First-principles data

We ran PET-MAD-S 1.6 (machine-learned potential) on monoclinic GaIn4BP3As3 [Cm, No. 8] and found that its ΔEf is -0.26 eV per atom. We ran DFT-PBE on orthorhombic NbLaPb2S3O3 [Pmm2, No. 25] (remark: doubtful: it includes the strain energy of another functional's geometry) and found that its ΔEf is -1.58 eV per atom.